Computed values

[DFT-LDA] intermetallic MnWCoNi [#69]: mean nearest-neighbour (NN) distance of tungsten for a coordination number of 12 = 2.541 Å
[DFT (PBEsol)] Mo2CrWB16 [P-1]: mean nearest-neighbour (NN) distance of tungsten for a coordination number of 12 = 2.255 Å